Computed values

[r2SCAN] face-centered cubic Na: ΔEf = 0.0 eV atom⁻¹
[r2SCAN+rVV10] Al1 La2 Zn5 (Cmcm), (100) surface: workfunction = 3.7 eV
[r2SCAN] Ag1 Lu1 Sb2 (P4/nmm), (113) surface: γ_surf = 0.7 J m⁻²
[HSEsol] Ba1 O6 W2 (C2/m): volume per atom = 15 Å^3/atom
[r2SCAN] Ca1 Ge1 Rh1 (P4/nmm), (001) surface: adsorption energy E_ads of H at the r2SCAN level = -0.20 eV, r2SCAN-calculated adsorption energy E_ads for CH3 = 0.55 eV, difference in adsorption energy (H minus CH3) at the r2SCAN level = -0.74 eV
[r2SCAN] Mg1 Zr8 (Cmcm), (130) surface: γ_surf = 1.6 J m⁻²
[r2SCAN+rVV10] Cu2 Hg1 S2 Se2 Sn1 (C2), (100) surface: IP = 5.1 eV
[r2SCAN] Zr19C18O (R-3): ΔEf = -1.1 eV atom⁻¹
[HSE06] Y16C7AsS8 (P-1): volumetric mass density = 4.92 g/cm3, ΔE vs. competing phases = 13 meV/atom
[r2SCAN] Ca2 Ge1 O4 (Fd-3m): magnetization M = 0.0 μ_B/atom
[r2SCAN+U] Cu3Nb2O8 (P-1): B0 = 121 GPa
[r2SCAN+rVV10] O9 S2 Zn3 (P2_1/m), (010) surface: γ_surf = 0.7 J m⁻²
[r2SCAN] Mn5GeB2 (I4/mcm): elongation of the Wulff polyhedron = 1, flatness of the minimum-surface-energy crystal shape = 1.16, Wulff area ratio A_{hkl}/A_total for the dominant form = 34 %, area-averaged γ of the equilibrium crystal shape (ECS) = 1.91 J m⁻², formation energy of a 5 nm nanoparticle = -0.100 eV atom⁻¹, Wadell sphericity of the Wulff polyhedron = 0.97
[r2SCAN] MgNi6Si4 (R-3m), (10-11) surface, no spin: γ_surf = 1.6 J m⁻²
[r2SCAN] BaSr(O2)2 (C2/m): volume per atom = 16 Å^3/atom
[r2SCAN] Au5 Sr7 (C2/m), (20-3) surface: γ_surf = 0.5 J m⁻²